hexagonal MnCoGe (No. 194), Ga on the Ge site (Ga_Ge), 1 of 12 replaced; DFT-r2SCAN; lattice constant a: 4.065 Å; lattice constant c: 5.330 Å; mean distance from the doped site to its 11 nearest neighbours: 2.612 Å; change in volume per atom: -0.042 %
Y₂Rh₂Zn (No. 71), (010)-oriented surface, 5.8 Å thin film; DFT-r2SCAN; work function: 3.49 eV
Ca2Pd3Ga (R-3m), neutral Pd vacancy, 24-atom cell; DFT-r2SCAN; density of states within about 0.4 eV of the Fermi level: 0.399 states/eV per atom
Li₂TeI₆, neutral Te-site vacancy (V_Te) in a sheet, 63 atoms/cell; DFT-HSE06; net spin moment of the cell: 2 μB; largest spin moment on one atom: 0.242 μB
LaCuZnGa₂ (No. 119); r2SCAN+SOC; density of states within about 0.4 eV of the Fermi level: 0.401 states/eV per atom
LaNi₂GeN (No. 63); DFT-r2SCAN; volume: 14.6 Å³ per atom
YSc₂Pd₄In (No. 166), (101̄0)-oriented surface, 5.4 Å thin film; DFT-r2SCAN; mean distance to the nearest neighbour: 2.674 Å; distance between the film's outermost nuclei: 4.305 Å; shortest distance between two atoms: 2.546 Å
MoWRe₂S₄Te₄ (No. 8); HSE12s; density of states within about 0.4 eV of the Fermi level: 0.149 states/eV per atom
Y₃PtAl₃Si₂ (No. 189), neutral Y interstitial (Yᵢ), 27 atoms/cell; r2SCAN+SOC; density of states within about 0.4 eV of the Fermi level: 0.384 states/eV per atom
W₄Mo₂C₃ (No. 8); OFR2 (remark: doubtful: it includes the strain energy of another functional's geometry); formation energy: -0.08 eV per atom
AuGaS2 (Cc); DFT-r2SCAN; formation energy: -0.54 eV per atom
GaI₂ (No. 5), (100)-oriented surface, 8.2 Å thin film; r2SCAN+rVV10; electron affinity: 3.60 eV
Fe₄CoPd₂Ni (No. 99); DFT-PBEsol; magnetic moment: 1.75 μB per atom
Cd5SSeTe3 (Cm); DFT-PBEsol; formation energy: -0.45 eV per atom
CrMn₂Al (No. 123), (110)-oriented surface, 4.0 Å thin film; DFT-PBEsol (remark: doubtful); magnetic moment: 0.70 μB per atom
Ge₇S₃Se₂Te₂ (No. 8), neutral Se antisite on the Te site (Se_Te) (site 2 of 2), 42 atoms per supercell, pure elements as reference; DFT-r2SCAN (remark: doubtful: it includes the strain energy of another functional's geometry); formation energy: -0.55 eV
LuCuCoP₂ (No. 119), (100)-oriented surface, 3.8 Å thin film; DFT-r2SCAN; mean distance to the nearest neighbour: 2.269 Å; distance between the film's outermost nuclei: 5.103 Å; shortest distance between two atoms: 2.107 Å
CdZn3Se2Te2 (Cm), (010) surface, 4.2 Å film; r2SCAN+D3(BJ); ionization energy: 6.02 eV
Ir2Rh7 (P-31m), (11-20) surface, 4.6 Å film; DFT-r2SCAN (remark: doubtful); density of states within about 0.2 eV of the Fermi level: 1.504 states/eV per atom
HfTa₃C₂ (No. 164), Nb on the Hf site (Nb_Hf), 1 of 6 replaced; DFT-r2SCAN; density of states within about 0.4 eV of the Fermi level: 0.432 states/eV per atom
CdI2-type NiO₂; r2SCAN+D3(BJ); onset of strong absorption (10 per μm): 1.708 eV; reflectance at 589 nm: 47.16 %; refractive index at 589 nm: 4.846; extinction coefficient at 589 nm: 1.583; refractive index at 193 nm: 0.830; extinction coefficient at 193 nm: 1.548
TaCo₈ (No. 139); DFT-HSE06; calculated band gap: 0.00 eV
SbGaO₂Se (No. 99); PBEsol+D3(BJ); volume: 16.1 Å³ per atom
Bi2PoSe2 (R3m), sheet, 2 layers; r2SCAN+D3(BJ) (remark: doubtful); ionization energy: 6.13 eV